Computed values

- Ba3YHf2O9 in P-3m1: HSE06 hybrid DFT elastic constant C44 91.67 GPa, Poisson's ratio (Hill average) 0.265
- MoWGe2 in P-6m2, #187: PET-OMAD-S (machine-learned potential) elastic constant C44 188.6 GPa, Poisson's ratio (Hill average) 0.277, longitudinal speed of sound in a polycrystal 5.422 km/s, transverse speed of sound in a polycrystal 3.012 km/s, elastic Debye temperature 400.2 K
- BaSb2O6 in P-31m, #162: MACE-MPA-0 (machine-learned potential) elastic constant C44 32.92 GPa, Poisson's ratio (Hill average) 0.281, longitudinal speed of sound in a polycrystal 5.121 km/s, transverse speed of sound in a polycrystal 2.827 km/s, elastic Debye temperature 368.8 K
- Al2Rh2Sr in P4/nmm, #129: PET-OMat-S (machine-learned potential) elastic constant C44 36.10 GPa, Poisson's ratio (Hill average) 0.318, longitudinal speed of sound in a polycrystal 4.806 km/s, transverse speed of sound in a polycrystal 2.481 km/s, elastic Debye temperature 307.6 K
- MgAgSn in F-43m: DFT (PBEsol) elastic constant C44 29.45 GPa, Poisson's ratio (Hill average) 0.331, longitudinal speed of sound in a polycrystal 3.943 km/s, transverse speed of sound in a polycrystal 1.981 km/s, elastic Debye temperature 234.9 K
- AlZn4Sc5 in P4/mmm, #123: PET-OMat-S (machine-learned potential) elastic constant C44 68.15 GPa, Poisson's ratio (Hill average) 0.273, longitudinal speed of sound in a polycrystal 5.306 km/s, transverse speed of sound in a polycrystal 2.964 km/s, elastic Debye temperature 368.4 K
- CoZrSi in P4/nmm, #129: MACE-MPA-0 (machine-learned potential) elastic constant C44 91.87 GPa, Poisson's ratio (Hill average) 0.258, longitudinal speed of sound in a polycrystal 6.826 km/s, transverse speed of sound in a polycrystal 3.898 km/s, elastic Debye temperature 522.1 K
- CoAuS2 in P63/mmc, #194: SevenNet-l3i5 (machine-learned potential) elastic constant C44 24.20 GPa, Poisson's ratio (Hill average) 0.338, longitudinal speed of sound in a polycrystal 4.187 km/s, transverse speed of sound in a polycrystal 2.070 km/s, elastic Debye temperature 267.3 K
- CuY3Mg3Si2 in P-62m, #189: PET-OMAD-S (machine-learned potential) elastic constant C44 67.55 GPa, Poisson's ratio (Hill average) 0.212, longitudinal speed of sound in a polycrystal 5.661 km/s, transverse speed of sound in a polycrystal 3.423 km/s, elastic Debye temperature 410.6 K
- FeBe4Si in F-43m, #216: DFT-LDA elastic constant C44 158.2 GPa, Poisson's ratio (Hill average) 0.157
- Ga3Pt3Sc in R-3, #148: MACE-MPA-0 (machine-learned potential) elastic constant C44 42.03 GPa, Poisson's ratio (Hill average) 0.336, longitudinal speed of sound in a polycrystal 3.936 km/s, transverse speed of sound in a polycrystal 1.956 km/s, elastic Debye temperature 254.8 K
- Ru2GeSn in P4/mmm, #123: MACE-MPA-0 (machine-learned potential) elastic constant C44 55.80 GPa, Poisson's ratio (Hill average) 0.351, longitudinal speed of sound in a polycrystal 5.196 km/s, transverse speed of sound in a polycrystal 2.492 km/s, elastic Debye temperature 336.4 K
- Cd4ZnS5 in R3m: PET-OMat-S+D3(BJ) (machine-learned potential) elastic constant C44 15.26 GPa, Poisson's ratio (Hill average) 0.365, longitudinal speed of sound in a polycrystal 4.260 km/s, transverse speed of sound in a polycrystal 1.961 km/s, elastic Debye temperature 228.1 K
- Mo5Ta3 in I4mm, #107: EAM (force field) elastic constant C44 103.5 GPa, Poisson's ratio (Hill average) 0.316, longitudinal speed of sound in a polycrystal 5.336 km/s, transverse speed of sound in a polycrystal 2.766 km/s, elastic Debye temperature 363.1 K
- NaBGeO4 in I-4, #82: SevenNet-0 (machine-learned potential) elastic constant C44 42.91 GPa, Poisson's ratio (Hill average) 0.275, longitudinal speed of sound in a polycrystal 6.401 km/s, transverse speed of sound in a polycrystal 3.565 km/s, elastic Debye temperature 518.9 K
- CuCo3 in P4/mmm, #123: PET-OMat-S (machine-learned potential) elastic constant C44 123.5 GPa, Poisson's ratio (Hill average) 0.297, longitudinal speed of sound in a polycrystal 5.559 km/s, transverse speed of sound in a polycrystal 2.988 km/s, elastic Debye temperature 445.1 K
- In4ZnP4S in R3m, #160: PET-OMAD-S (machine-learned potential) elastic constant C44 26.19 GPa, Poisson's ratio (Hill average) 0.295, longitudinal speed of sound in a polycrystal 4.753 km/s, transverse speed of sound in a polycrystal 2.562 km/s, elastic Debye temperature 293.8 K
- Ta2Zr in P63/mmc, #194: PET-MAD-S 1.6 (machine-learned potential) elastic constant C44 67.27 GPa, Poisson's ratio (Hill average) 0.265, longitudinal speed of sound in a polycrystal 4.416 km/s, transverse speed of sound in a polycrystal 2.498 km/s, elastic Debye temperature 303.0 K
- YFrS2 in R-3m, #166: HISS elastic constant C44 25.62 GPa, Poisson's ratio (Hill average) 0.249, longitudinal speed of sound in a polycrystal 3.990 km/s, transverse speed of sound in a polycrystal 2.307 km/s, elastic Debye temperature 246.6 K
- Hg7ZnSe4Te4 in P3m1, #156: Stillinger-Weber (force field) elastic constant C44 15.80 GPa, highest zone-centre vibration of the computed cell 278.5 cm⁻¹, energy of mixing from Zn2SeTe and Hg2SeTe in the P3m1 structure 7.391 meV/atom, Poisson's ratio (Hill average) 0.343, longitudinal speed of sound in a polycrystal 2.979 km/s, transverse speed of sound in a polycrystal 1.455 km/s
- CuAg in R-3m, #166: PET-OMat-S (machine-learned potential) elastic constant C44 22.84 GPa, Poisson's ratio (Hill average) 0.378
- BiCuCa in P-62m, #189: PET-MAD-S 1.6 (machine-learned potential) elastic constant C44 36.40 GPa, Poisson's ratio (Hill average) 0.278, longitudinal speed of sound in a polycrystal 3.448 km/s, transverse speed of sound in a polycrystal 1.912 km/s, elastic Debye temperature 221.1 K
- AgCoZr4 in P4/mcc, #124: MACE-MPA-0 (machine-learned potential) elastic constant C44 24.04 GPa, Poisson's ratio (Hill average) 0.389, longitudinal speed of sound in a polycrystal 4.294 km/s, transverse speed of sound in a polycrystal 1.828 km/s, elastic Debye temperature 226.0 K
- VZr2Si2 in P4/mbm, #127: MACE-MPA-0 (machine-learned potential) elastic constant C44 128.5 GPa, Poisson's ratio (Hill average) 0.267, longitudinal speed of sound in a polycrystal 6.608 km/s, transverse speed of sound in a polycrystal 3.724 km/s, elastic Debye temperature 480.1 K